First-principles data

[ωB97M-V//r²SCAN+rVV10] bare (0001) face of alpha-phase Al2O3, reaction Al(acnac)2* + Hacnac(g) → Al(acnac)3* + H* (on O) (acnac = 4-iminopent-2-en-2-olate) at a top Al atom (originally bonded to 3 O), 1.37 nm² surface cell (remark: not checked against measurements; a state may be metastable; crowded by its periodic images): reaction energy ΔE for taking up the ligand = -1.77 eV
[ωB97M-V//r²SCAN+rVV10] HfF4(100) surface, reaction Hf* + PMe3(g) → Hf(PMe3)* at a top Hf atom (originally bonded to 6 F), 1.52 nm² surface cell (remark: not checked against measurements): reaction energy ΔE for taking up the ligand = -1.73 eV
[rev-vdW-DF2//r²SCAN+rVV10] α-AlF3(01-12) with one added AlF3 unit, reaction Al* + F* + Hhfac(g) → Al(hfac)* + HF(g) at the added Al atom (originally bonded to 5 F), 1.92 nm² cell (remark: not checked against measurements; a state may be metastable): reaction energy ΔE for taking up the ligand = -0.42 eV
[rev-vdW-DF2//r²SCAN+rVV10] amorphous ZrF4, reaction Zr(CH3)* + F* + Al(CH3)3(g) → Zr(CH3)2* + AlF(CH3)2(g) at a top Zr atom (originally bonded to 6 F), 1.39 nm² cell (remark: not checked against measurements; one site of one small amorphous model): reaction energy ΔE for taking up the ligand = 0.26 eV